Calculated properties

amorphous ternary oxide containing indium and zinc in a mole ratio of 1 to 5, O atom (bonded to 1 In and 3 Zn; 3.09 Å from the defect) at an O vacancy (charge +2; the missing O was bonded to 2 In and 2 Zn; nearest metals Zn at 2.0 Å, In at 2.4 Å, Zn at 2.6 Å, In at 2.9 Å and Zn at 3.3 Å)
functional: HSE06 on r2SCAN geometries
remark: such values missed their lab check; a learned potential made the glass
¹⁷O quadrupole coupling C_Q (eQV_zz/h): 2.35 MHz

amorphous ternary oxide containing gallium and zinc in a mole ratio of 1 to 1, O atom (bonded to 1 Ga and 2 Zn; 3.27 Å from the defect) at interstitial H (charge -1; as a hydroxyl; nearest metals Ga at 2.4 Å, Zn at 2.5 Å, Zn at 2.5 Å, Ga at 2.8 Å and Ga at 3.0 Å)
functional: r²SCAN
remark: not checked against measurements; a learned potential made the glass; metals trap two of the electrons; without the cell's charged background, about 0.2 eV higher per unit of positive charge; with the core hole its sign may differ
O 1s BE shift (initial state only) vs. mean O BE of the defect-free film: 0.30 eV
defect-induced initial-state shift in the O 1s binding energy of the same atom: 0.03 eV

bare GaAs(001)-c(4×4)α, reaction H2O(g) → OH* + H* (dissociative adsorption; OH goes to the Ga atom and H to the As atom) at the two atoms of one dimer (bare Ga and bare As), central dimer of the block, 1.28 nm² surface cell
functional: rev-vdW-DF2//r2SCAN+rVV10
remark: r2SCAN+rVV10 missed its lab check on barriers
E$_{a}$ from the adsorbed state: 1.30 eV
ΔE‡ measured from the infinitely separated reactants: 0.75 eV
reverse reaction barrier: 0.87 eV

B substituting for Si at the (103)[010] symmetric tilt grain boundary in C11b WSi2, one solute atom per 1.00 nm²
functional: RPBE
remark: not checked against measurements
segregation energy at the most stable site, relative to a substitutional site in bulk WSi$_{2}$ (negative = favorable segregation): -0.20 eV

(0001) surface of β-Si$_{3}$N$_{4}$ bearing 6.0 NH$_{2}$ and 6.0 NH per square nanometer, band of the O-C stretch of CH3 bonded to O (2 modes per cell) at the reacting site after the step N-H* + Si(nPr)(OMe)3 → N-Si(nPr)(OMe)2* + MeOH, computational cell 1.5 nm² in area
functional: rev-vdW-DF2
remark: not checked against measurements; the product may have lower forms
integrated IR absorption intensity per cell, polarised along the surface normal: 29 km/mol

amorphous oxide with a metal composition of In:Ga:Zn = 1:2:1, O atom (bonded to 1 In, 1 Ga and 1 Zn; 3.11 Å from the defect) at an O vacancy (charge 0; the missing O was bonded to 2 In and 1 Ga; nearest metals Zn at 1.5 Å, Ga at 1.8 Å, In at 2.2 Å, In at 2.4 Å and In at 3.7 Å)
functional: r²SCAN
remark: not checked against measurements; a learned potential made the glass; with the core hole its sign may differ
O 1s BE shift (initial state only) vs. mean O BE of the defect-free film: -0.22 eV
defect-induced initial-state shift in the O 1s binding energy of the same atom: 0.11 eV

NiSi2 (Fm-3m), fluorite-type structure
functional: PBEsol
lattice parameter a: 5.393 Å
measured: a = 5.406 Å (cubic)

hydrogenated silicon-rich silicon nitride (SRN, a-SiN:H, H atomic fraction 13%) represented by Si$_{52}$N$_{56}$H$_{16}$, one He atom, at one cell's bottleneck, in a ring of 9 Si and 5 N atoms, centred 1.33 Å from the nearest atom of the undisturbed glass, closest contact He to H 1.87 Å, at the transition state
functional: r2SCAN+rVV10
remark: the glass is a bond-switching model
largest harmonic wavenumber of the guest species with the host immobilized: 660 cm⁻¹
harmonic wavenumber ν̃ of the 2nd highest guest mode in a rigid glass matrix: 350 cm⁻¹

HI adsorbed on Ir(111) precovered with 7.8 Cl per nm², 1.03 nm² cell
functional: rev-vdW-DF2
remark: the layer rearranges into a higher form than its reference, and a lower one may exist; the search may have missed a lower arrangement of the layer
net atoms-in-molecules (AIM) charge of the adsorbate: 0.35 e
ΔWF on adsorption: -0.51 eV
maximum harmonic vibrational wavenumber of the adsorbate: 2024 cm⁻¹

gaseous SnMe2(tBu), name: (tert-butyl)dimethyltin
functional: CCSD(T)//ωB97X-D3(BJ)
remark: not checked against measurements
vertical IE: 7.00 eV
IE_ad: 6.22 eV
vertical electron affinity (VEA): 1.11 eV
adiabatic electron affinity E$_{ea}$: 1.74 eV
E(neutral) − E(anion) at the anion's equilibrium geometry: 2.10 eV

InP (F-43m), Ni_In substitutional defect in the In core of a 60° full dislocation, Burgers vector 1/2⟨110⟩, line along ⟨110⟩, glide plane (111), core structure: glide set, with a 5/7 ring and a single period, one defect per 16.7 Å of line
functional: r²SCAN
remark: this method missed its lab check in Si
defect–dislocation interaction energy, attraction counted as positive, Fermi energy 0.22 eV above the valence band edge: 0.85 eV
defect–dislocation interaction energy, attraction counted as positive, Fermi energy 0.89 eV above the valence band edge: 0.60 eV

a shorted capacitor of tetragonal (P42/nmc) HfO2 (100) between Pt(110) electrodes, 8 cation planes thick, clamped to the polar phase's lattice, pseudocubic indices, fourfold axis in the plane along the polar phase's long axis, fcc Pt strained to fit the film, abrupt single-domain model, at the wider of its two interfaces
functional: r2SCAN+rVV10
remark: not checked against measurements; the electrode is strained by up to 6.2%; the film didn't stay uniform, so its phase and any polarization are only the starting ones; an electrode reconstructed; the film reconstructed here
film–electrode spacing, measured from the outermost cations to the first electrode plane: 2.67 Å
buckling of the first electrode layer: 0.76 Å
net charge of the nearer electrode half by Bader partitioning, normalised to interface area: -0.33 e/nm²
average net charge on the film's outermost oxygen atoms from Bader analysis: -1.17 e
largest outward offset of the film's O from its terminal cation layer: 1.00 Å

cleavage of adsorbed CH$_{2}$CO to adsorbed CH$_{2}$ plus adsorbed CO on Si-terminated MnP-type RhSi(011) (b < a < c) precovered to 15.2 Si per nm², slab area 1.58 × 10⁻¹⁴ cm² per cell
functional: r2SCAN+rVV10//rev-vdW-DF2
remark: the same calculation in rev-vdW-DF2 missed its lab check on clean surfaces' barriers; the clean surface was searched harder than the layer
transition-state energy relative to that on the clean surface, both referenced to the gas phase: 0.63 eV

amorphous oxide with a metal composition of In:Ga:Zn = 3:2:1, In atom (bonded to 6 O; 2.92 Å from the defect) at interstitial H (charge -1; as H on metal; nearest metals Ga at 1.7 Å, Zn at 1.7 Å, Ga at 2.4 Å, In at 2.9 Å and In at 2.9 Å)
functional: r²SCAN
remark: not checked against measurements; a learned potential made the glass; usually not the lowest form at this charge; without the cell's charged background, about 0.2 eV higher per unit of positive charge; with the core hole its sign may differ
In 1s BE shift (initial state only) vs. mean In BE of the defect-free film: 0.10 eV
defect-induced initial-state shift in the In 1s binding energy of the same atom: -0.27 eV

wurtzite AlN, complex formed by substitutional Si on the Al site and substitutional S on the N site, charge +1, spin 1/2, about Cs symmetry, nucleus: Al with 4 N at 1.89 to 1.93 Å, 3.28 Å from the atom with the most spin
functional: PBEsol on HSE06 geometries
remark: the isotropic part lacks core polarization
²⁷Al isotropic hyperfine coupling constant: 65.6 MHz
b(²⁷Al) = (A$_{∥}$ − A$_{iso}$)/2: 2.45 MHz

aqueous Ti(OH)$_{3}$-OTi(OH)$_{3}$ + HF reaction (Ti–O cleavage, TiO$_{2}$ cluster model), 3 added explicit waters, c(etchant) = 1 mol/L, via initial addition of the new group to the metal
functional: ωB97M-V/SMD//B3LYP-D4
remark: this method missed its lab check; the change with temperature is unreliable; the metal has fewer neighbors than in many solids, so may react far more easily than its film; the metal may hold too few waters; ωB97M-V's barriers on metals are below measured ones; forms with a further bridge, which can be much lower, were left out
Gibbs energy of activation at 80 °C taken as the largest increase from the reactants or any preceding minimum: 44.9 kJ mol⁻¹
log₁₀(k$_{TST}$/s⁻¹) per bond (80 °C, [etchant] = 1 M): 6.2